r²SCAN+rVV10 predicts that the reaction SiCl2(g) → SiCl2* (addition to dangling bonds; the Si atom bridges the two sites) at an atom of a step's edge and the lower terrace's nearest (bare C and bare Si) on otherwise H-covered 4H-SiC(0001) with bilayer steps (2.62 nm² cell) has a r(Si-C), bond formed, in the product geometry of 1.93 Å and a new Si-Si bond length in the product of 2.58 Å.
r²SCAN+rVV10 gives the etch step (*Si)(*SiH)2SiH + CF2(g) → (*Si)(*SiH)SiH-CF2-*SiH (CF2 inserting into the Si-Si chain bond) on H-Si(110) surface with each top Si atom singly terminated (1.25 nm² supercell) a length of the new Si-C bond in the product (shorter of two) of 1.91 Å and a length of the new Si-C bond in the product (longer of two) of 1.92 Å.